With r2SCAN+rVV10 with HSE06 band edges, we obtain for K$_2$Se$_3$(110) (Cmc2$_1$) with a Pd(100) (Fm-3m) overlayer, coincidence cell 3 (remark: this method failed a lab check: a barrier's change between two metals on one substrate) an electron Schottky barrier of 0.892 eV and a hole Schottky barrier of 0.591 eV.
Calculations on W(110) on ZnF2(110) (rutile structure) with r2SCAN+rVV10 with HSE06 band edges yield an electron Schottky barrier of 1.70 eV.
Calculations on Ca$_3$SiO(100) (Pnma) with a NbTe$_4$(110) (P4/mcc) overlayer with r2SCAN+rVV10 with HSE06 band edges (remark: this method failed a lab check: a barrier's change between two metals on one substrate) yield an electron Schottky barrier of 0.817 eV and a hole Schottky barrier of -0.264 eV.
With r2SCAN+rVV10 with HSE06 band edges, we obtain for ML PdSe$_2$ supported on Sn(100) (remark: this method failed a lab check: a barrier's change between two contacts, against spectra) an electron Schottky barrier of 0.682 eV and a hole Schottky barrier of 1.56 eV.
With r2SCAN+rVV10 with HSE06 band edges, we obtain for BaCO$_3$(001) (Pnma) with a MoO$_2$(10-1) (P2$_1$/c) overlayer, coincidence cell 2 (remark: this method failed a lab check: a barrier's change between two metals on one substrate) an electron Schottky barrier of 5.24 eV and a hole Schottky barrier of 1.03 eV.
Calculations on R-3m PtTe(0001) on C2/c NdNbO4(110), fit 2 with r2SCAN+rVV10 with HSE06 band edges (remark: this method failed a lab check: a barrier's change between two metals on one substrate; 4f levels left out) yield an electron Schottky barrier of 3.64 eV and a hole Schottky barrier of 1.55 eV.
Calculations on V(110) deposited on BaO-terminated BaZrO$_3$(001) with r2SCAN+rVV10 with HSE06 band edges yield an electron Schottky barrier of 0.516 eV.
Calculations on ML ZrNCl supported on RuAl(110) with r2SCAN+rVV10 with HSE06 band edges (remark: this method failed a lab check: a barrier's change between two contacts, against spectra) yield an electron Schottky barrier of 0.167 eV and a hole Schottky barrier of 2.71 eV.
Calculations on R-3m HgIn(10-14) on Pn-3m SiC2N4(111) with r2SCAN+rVV10 with HSE06 band edges (remark: this method failed a lab check: a barrier's change between two metals on one substrate) yield an electron Schottky barrier of 2.88 eV and a hole Schottky barrier of 2.68 eV.
Calculations on Fm-3m Al(100) on Fm-3m CaSe(100) with r2SCAN+rVV10 with HSE06 band edges (remark: this method failed a lab check: a barrier's change between two metals on one substrate) yield an electron Schottky barrier of 1.14 eV and a hole Schottky barrier of 1.71 eV.
With r2SCAN+rVV10 with HSE06 band edges, we obtain for CrI$_3$(0001) (R-3) with a C(0001) (P6$_3$/mmc) overlayer (remark: this method failed a lab check: a barrier's change between two metals on one substrate) an electron Schottky barrier of 0.383 eV and a hole Schottky barrier of 1.10 eV.
Calculations on ML MoTe$_2$ supported on Pb(111) with r2SCAN+rVV10 with HSE06 band edges (remark: this method failed a lab check: a barrier's change between two contacts, against spectra) yield an electron Schottky barrier of 0.499 eV and a hole Schottky barrier of 0.877 eV.
With r2SCAN with HSE06 band edges, we obtain for the K–GaP(001) interface (remark: this method failed a lab check: a barrier's change between two contacts on one III–V crystal; this method failed a lab check: a barrier's change between two nitrides or other such compounds on Si or Ge) an electron Schottky barrier of 0.729 eV and a hole Schottky barrier of 1.51 eV.
With r2SCAN+rVV10 with HSE06 band edges, we obtain for Li$_3$P(10-10) (P6$_3$/mmc) with an Au(111) (Fm-3m) overlayer (remark: this method failed a lab check: a barrier's change between two metals on one substrate) an electron Schottky barrier of 0.422 eV and a hole Schottky barrier of 0.863 eV.
With r2SCAN+rVV10 with HSE06 band edges, we obtain for CeO$_2$(111) (Fm-3m) with a TiAl(001) (P4/mmm) overlayer (remark: this method failed a lab check: a barrier's change between two metals on one substrate) an electron Schottky barrier of 0.704 eV and a hole Schottky barrier of 2.77 eV.
Calculations on GaP(110) (F-43m) with an Ir(110) (Fm-3m) overlayer with r2SCAN+rVV10 with HSE06 band edges (remark: this method failed a lab check: a barrier's change between two metals on one substrate) yield an electron Schottky barrier of 1.11 eV and a hole Schottky barrier of 1.11 eV.